Q: What does r2SCAN meta-GGA give for Cu on Zr's site in HfZrO4 [P-1] (an ordered alloy)?
A: The shortest Cu–O separation, defect charge +3 is 1.79 Å, the copper displacement from the lattice site in the +3 charge state is 0.89 Å, the shortest Cu–O separation, defect charge +2 is 1.80 Å, the copper displacement from the lattice site in the +2 charge state is 0.67 Å, the shortest Cu–O separation, defect charge +1 is 1.81 Å and the copper displacement from the lattice site in the +1 charge state is 0.66 Å.

Q: What does r2SCAN meta-GGA give for a Cu-on-Hf substitution in monoclinic HfO2 [P21/c, no. 14]?
A: The shortest Cu–O separation, defect charge +3 is 1.79 Å, the copper displacement from the lattice site in the +3 charge state is 0.87 Å, the shortest Cu–O separation, defect charge +2 is 1.80 Å, the copper displacement from the lattice site in the +2 charge state is 0.68 Å, the shortest Cu–O separation, defect charge +1 is 1.81 Å and the copper displacement from the lattice site in the +1 charge state is 0.67 Å.